Computed values

Pd2Al [#62]
functional: AM05
density of states within about 0.4 eV of the Fermi energy: 0.353 states/eV per atom

Hf2CSb [#166], Ge_Sb center, 1 in 7
functional: PBEsol
density of states within about 0.4 eV of the Fermi energy: 0.549 states/eV per atom

C40 TiSi2 [#180]
functional: r2SCAN+SOC
density of states within about 0.4 eV of the Fermi energy: 0.393 states/eV per atom

CoNi3Ge4 [#6], neutral V_Ni center (site 1 of 3), 32-atom cell
functional: HSE06
density of states within about 0.4 eV of the Fermi energy: 0.222 states/eV per atom